Calculated properties

Boltzmann transport with scattering in proportion to the density of states (r2SCAN's bands fitted to HSE06's, with spin-orbit coupling) run on ZnSb2 [P21/c], temperature: 600, bands: hse06, doping: 19 finished: Seebeck coefficient with 10¹⁹ electrons per cm³ at 600 K, with scattering in proportion to the density of states = -192 μV/K, Seebeck coefficient with 10¹⁹ holes per cm³ at 600 K, with scattering in proportion to the density of states = 278 μV/K
Boltzmann transport with scattering in proportion to the density of states (r2SCAN's bands fitted to HSE06's, with spin-orbit coupling) run on Pb6Bi4SnTe11Se2 [P-1], temperature: 600, bands: hse06, doping: 19 finished: Seebeck coefficient with 10¹⁹ electrons per cm³ at 600 K, with scattering in proportion to the density of states = -218 μV/K, Seebeck coefficient with 10¹⁹ holes per cm³ at 600 K, with scattering in proportion to the density of states = 179 μV/K